Formula; Symmetry; System; lab value; Theory; Remark; Result
Pd7Ag; Fm-3m; neutral Ag on the Pd site (next to 2 Ag and 10 Pd), 32-atom simulation cell, Pd-rich chemical potentials; -; r2SCAN; -; E_f 0.1 eV
Ti4WAl2C3; R3m; -; -; r2SCAN+SOC; -; electronic DOS in a window of about ±0.4 eV centered on the Fermi energy 0.334 states/eV per atom
AgInZrTe3; P21/m; (010) surface, 8.2 Å film; -; HISS; -; computed direct band gap 1.368 eV
Mg3La4; P2/m; neutral La on the Mg site, 28-atom simulation cell; -; r2SCAN; -; electronic DOS in a window of about ±0.4 eV centered on the Fermi energy 1.235 states/eV per atom
In2MnZr2S6; C2/m; (010) slab, 10.9-Å-thick slab; -; PBEsol+DMFT; not the ground state; "largest screened d-shell local moment in the paramagnetic phase 4.734 Bohr magnetons; largest unscreened (instantaneous) d-shell local moment 4.763 Bohr magnetons"
In2Se; P-3m1; (0001) slab, 11.1-Å-thick slab; -; rMS-RPBEl; -; computed energy gap 0.0 eV
Hf2NiSi2; P4/mbm; neutral Ni on the Si site, 30-atom simulation cell; -; r2SCAN; -; electronic DOS in a window of about ±0.4 eV centered on the Fermi energy 0.377 states/eV per atom
Sc4AuSe3; P2/c; neutral Se-on-Sc antisite (next to 1 Au and 5 Se), 32-atom cell; -; HSE06; -; electronic DOS in a window of about ±0.4 eV centered on the Fermi energy 0.371 states/eV per atom
NiB2SiO6; R-3; -; -; vdW-DF-C09; -; max. atomic spin moment m_s 1.597 Bohr magnetons
Nb4Ru5Ir; P-1; (001) surface, 12.2 Å film; -; r2SCAN; -; "avg. NN distance r_NN 2.604 Å; film thickness t from the outermost nuclear positions 10.65 Å; shortest interatomic contact 2.539 Å"
SrMgAlSn2; I-4m2; -; -; r2SCAN+SOC; -; electronic DOS in a window of about ±0.4 eV centered on the Fermi energy 0.340 states/eV per atom
Ti2Rh4Ni2B; I4/mmm; (101) slab, 13.2-Å-thick slab; -; HSE06; -; electronic DOS in a window of about ±0.2 eV centered on the Fermi energy 0.589 states/eV per atom
AgSbSeS2; Cm; -; -; r2SCAN; -; "electronic DOS in a window of about ±0.4 eV centered on the Fermi energy 0.402 states/eV per atom; energy of mixing ΔE_mix (reference states: AgSbSe3 and AgSbS3, both in space group C2/m) 6.807 meV per atom"
YGaGe; P3m1; neutral Y vacancy defect, 24-atom simulation cell; -; r2SCAN-L; -; electronic DOS in a window of about ±0.4 eV centered on the Fermi energy 0.283 states/eV per atom
MgSnPAs; I212121; Te substituting for As, 1 in 8; -; r2SCAN; -; "unit cell dimension a 5.941 Å; unit-cell parameter b 6.077 Å; lattice parameter c 11.88 Å; mean distance between the dopant and its 4 nearest neighbours 2.835 Å; volumetric strain based on volume per atom 1.974 %"
SnGe3Si2N8; R-3m; Ga-for-Si substitution, 1 out of 4; -; r2SCAN; -; "computed maximum gap around the Fermi energy 1.987 eV; computed gap between the highest occupied and lowest unoccupied levels 0.000 eV"
Ni8Sn2Sb; Immm; (001) slab, 5.5-Å-thick slab; -; r2SCAN+rVV10; -; surface energy γ 2.2 J m-2
SnPt4S10; P-1; Rh-for-Pt substitution (site 2 of 2), 1 out of 8; -; rVV10; -; substitution energy E_sub 0.1 eV
Li2CdSiO4; Pmn21; B-for-Si substitution, 1 out of 4; -; MACE-MPA-0+D3(BJ) (machine-learned potential); -; substitution energy E_sub 3.5 eV
Hf4CoBi2; I4/mcm; (101) slab, 11.5-Å-thick slab; -; r2SCAN; -; "avg. NN distance r_NN 2.678 Å; film thickness t from the outermost nuclear positions 10.58 Å; shortest interatomic contact 2.398 Å"
Ga2GeO5; Pnnm; C-for-Ga substitution (5-fold site), 1 out of 8; -; HSE06; -; computed gap between the highest occupied and lowest unoccupied levels 0.000 eV
Nb8V; I4/mmm; W-for-Nb substitution (14-fold site), 12.5% W-doped; -; HSE06; -; electronic DOS in a window of about ±0.4 eV centered on the Fermi energy 1.060 states/eV per atom
Mg2SiO4; P-3m1; Mn-for-Mg substitution (site 1 of 2), 1 out of 12; undoped Mg2SiO4 (forsterite, Pnma): band gap 8.4 eV (single crystal); DD-r2SCANH; -; "computed maximum gap around the Fermi energy 7.848 eV; computed gap between the highest occupied and lowest unoccupied levels 7.848 eV; total spin moment m_s of the cell 5 Bohr magnetons; max. atomic spin moment m_s 4.683 Bohr magnetons"
SnSSe; R3m; neutral Se vacancy defect (site 1 of 2), 24-atom simulation cell; -; r2SCAN; -; "average nearest-neighbor outward relaxation at the defect site 0.052 Å; maximum change in position of a host atom 0.519 Å"
BaSeS; Cc; -; -; optB88-vdW; -; "polycrystalline transverse sound velocity 1.727 km s⁻¹; Debye temperature from elastic constants 181.2 K"
Au3In4Bi3; P3m1; (11-20) slab, 4.4-Å-thick slab; -; r2SCAN; -; electronic DOS in a window of about ±0.2 eV centered on the Fermi energy 0.119 states/eV per atom
SrCuMnSe3; Cmcm; (110) surface, 11.2 Å film; -; r2SCAN; -; surface energy γ 0.4 J m-2
La4CSe3; P2/c; -; -; r2SCAN; -; "unit cell dimension a 7.421 Å; unit-cell parameter b 8.504 Å; lattice parameter c 7.223 Å; crystallographic density D_x 6.214 g/cm³; avg. NN distance r_NN 2.811 Å; β angle of the conventional unit cell 109.4 deg"
V3Mo5N8; P-3m1; Cl substituting for N (next to 3 Mo and 3 V), 1 in 16; -; LDA; -; electronic DOS in a window of about ±0.4 eV centered on the Fermi energy 0.456 states/eV per atom
VSn2; P6422; -; -; HSE06; -; total magnetic moment per atom 0.3 μB per atom
Li2RaGeSe4; I-42m; (100) slab, 10.5-Å-thick slab; -; PET-MAD-S 1.6 (machine-learned potential); -; surface energy γ 0.4 J m-2
GdOCl; P4/nmm; (100) surface, 3.9 Å film; -; HSE06; -; total magnetic moment per atom 2.3 μB per atom